| crystal | symmetry | case | observed | method | work function [eV] |
|---|---|---|---|---|---|
| TaRe24Al4 | I-43m | (100) surface | - | r²SCAN | 4.66 |
| (201)-oriented MgPt surface | P4/mmm, no. 123 | - | - | r²SCAN | 3.97 |
| La5CSb3 | P63/mcm | (10-10) surface | - | r²SCAN | 3.77 |
| (101̄1)-oriented Sc₂Zr₃Si₃ surface | P6₃/mcm, no. 193 | - | - | r²SCAN | 3.26 |
| BaNi2P4 | Fddd | (013) surface, no spin | - | r²SCAN | 3.73 |
| (130)-oriented LaIrO surface | Cmcm, no. 63 | - | - | r²SCAN | 3.38 |
| (221)-oriented ordered Ta₀.₅Nb₀.₅ surface | P4₂/mmc, no. 131 | - | - | r²SCAN | 3.84 |
| Au2AsP2 | C2/m | (041) surface | - | r²SCAN | 5.33 |
| (210)-oriented Sc₂Pt surface | Pnma, no. 62 | - | - | r²SCAN | 3.73 |
| Rh2MnPb | Fm-3m | (211) surface | - | r²SCAN | 4.18 |
| TaNi | Pmma | (011) surface | - | r²SCAN | 4.44 |
| (112)-oriented La₃Pd₄Zn₇ surface | C2/m, no. 12 | - | - | r²SCAN | 3.43 |
| (202̄1)-oriented omega-hafnium surface | - | - | Hf (P63/mmc): work function 3.53 eV (thermal work function, thermionic) | r²SCAN | 3.29 |
| (201)-oriented MnCr₂O₆ surface | P4₂/mnm, no. 136 | - | - | r²SCAN | 6.54 |
| Cu2PtAl | I-4m2 | (112) surface | - | r2SCAN+rVV10 | 4.99 |
| Mn3FeCo4Sb2 | R-3m | (10-14) surface | - | r²SCAN | 3.82 |
| (100)-oriented Ta₂Fe₃AlSb surface | Pnma, no. 62 | without spin polarization | - | r²SCAN | 4.19 |
| (001)-oriented Magnéli phase V₈O₁₅ surface | - | - | - | r²SCAN | 4.83 |
| IrSn3 | Cmce | (311) surface | - | r²SCAN | 4.25 |
| (100)-oriented ScNb₂Al₃ surface | Cmmm, no. 65 | - | - | r²SCAN | 3.94 |
| (100)-oriented Li₄BaZn surface | Pmma, no. 51 | - | - | r²SCAN | 2.23 |
| (303̄1)-oriented VRu₃ surface | P6₃/mmc, no. 194 | - | - | r²SCAN | 4.71 |
| (111)-oriented V₃Be₂Si surface | Cmcm, no. 63 | - | - | r²SCAN | 3.88 |
| (201)-oriented ThFe₄P₂ surface | P4₂/mnm, no. 136 | - | - | r²SCAN | 3.67 |
| (0001)-oriented Sc₂Re₃Si surface | P6₃/mmc, no. 194 | - | - | r²SCAN | 3.42 |
| (110)-oriented Zr₄TiAgIn₂ surface | I4/mcm, no. 140 | - | - | r²SCAN | 3.78 |
| (011̄2)-oriented Zr₂WRe₃ surface | R3̄, no. 148 | - | - | r²SCAN | 4.23 |
| (100)-oriented La₂NiGa₂ surface | Cmcm, no. 63 | without spin polarization | - | r²SCAN | 3.07 |
| (013)-oriented MoPt2-type WPt₂ surface | - | - | - | r²SCAN | 5.26 |
| (011̄2)-oriented Hf₂W₃Al surface | R3̄m, no. 166 | - | - | r²SCAN | 4.01 |
| (102)-oriented Sr₂Ni₂GeP surface | P2₁, no. 4 | without spin polarization | - | r²SCAN | 3.16 |
| Hf5Sb3 | P63/mcm | (11-20) surface | - | r²SCAN | 4.32 |